{"formula": "reaction RuO(dmpd)* → RuO* + dmpd* on Ru(10-15)", "case": "dmpd: 2,4-dimethylpentadienyl", "xc": "optB88-vdW//rev-vdW-DF2", "remark": "the same calculation in rev-vdW-DF2 missed its lab check", "activation barrier relative to the adsorbed reactant [eV]": 0.31}